DFT results

The F–Ge complex (F_i–Ge_In) in bixbyite In2O3 (charge +1, spin 1/2, on the In site with 6 O at a mean 2.18 Å, about C1 symmetry, nucleus: In with 1 F at 2.14 Å and 6 O at 2.14 to 2.29 Å, 2.29 Å from the atom with the most spin) was studied in r2SCAN on HSE06 geometries (remark: a lower, rearranged state exists; the isotropic part lacks core polarization), where its ¹¹⁵In isotropic hyperfine constant equals -31.6 MHz and its axial hyperfine parameter b for indium-115 (with A∥ = a + 2b) equals -1.04 MHz.

The O–Al complex (O_i–Al_Ga) in InGaZnO4 [P2/m, No. 10] (Ga and Zn ordered in rows, charge +1, spin 1/2, about Cs symmetry, nucleus: In with 6 O at 2.16 to 2.24 Å, 4.62 Å from the atom with the most spin) was studied in DD-PBE0 on HSE06 geometries (remark: the isotropic part lacks core polarization), where its ¹¹⁵In isotropic hyperfine constant equals -10.3 MHz and its axial hyperfine parameter b for indium-115 (with A∥ = a + 2b) equals 0.20 MHz.